Simulation summary

Na4CuAgP2 [C2/m]
functional: r2SCAN
mean electron mass: 0.31 electron masses

ZrCrSi [Pnma]
functional: r2SCAN
volume: 16.4 Å³ per atom

hexagonal PtSmSn [P-62m, hexagonal]
functional: r2SCAN
states at the Fermi level per eV per atom of its element (Sm 5d): 0.37
states at the Fermi level per eV per atom of its element (Pt 5d): 0.14
states at the Fermi level per eV per atom of its element (Sn 5s): 0.028
states at the Fermi level per eV per atom of its element (Sn 5p): 0.16

orthorhombic F5PtTl2 [Immm, orthorhombic]
functional: r2SCAN
electron density of states mass: 6.9 m_e
effective density of conduction states at 300 K: 4.6e+20 per cm³
distance to the next conduction band of its spin: 0.45 eV
hole mass: 0.39 m_e
hole density of states mass: 7.1 m_e
effective density of valence states at 300 K: 4.8e+20 per cm³

tetragonal AgLa2Pd4Zn3 [P-4m2, tetragonal]
functional: r2SCAN
shear modulus: 20.3 GPa
Young's modulus: 56.9 GPa
Poisson ratio: 0.40
density: 8.54 g/cm³
hydrostatic bulk modulus: 97.9 GPa
universal anisotropy index: 0.28

tetragonal B2Co5Mn2Sn [P4/mbm, tetragonal]
functional: r2SCAN
sizes of spin moments (with spin-orbit coupling, Mn): 3.62 μB
sizes of spin moments (with spin-orbit coupling, Co): 0.75 μB
net spin moment (with spin-orbit coupling): 10.23 μB per formula unit

monoclinic Ca4InMg [C2/m, monoclinic]
functional: r2SCAN
interband ε2 (0.5 eV): 70
interband ε2 (0.75 eV): 48
interband ε2 (1 eV): 29
interband ε2 (1.25 eV): 19
interband ε2 (1.5 eV): 13
interband ε2 (2 eV): 4.8

hexagonal AlAu2Ba [P63/mmc, hexagonal]
functional: r2SCAN
interband ε2 (0.5 eV): 49
interband ε2 (0.75 eV): 33
interband ε2 (1 eV): 17
interband ε2 (1.25 eV): 11
interband ε2 (1.5 eV): 11
interband ε2 (2 eV): 9.4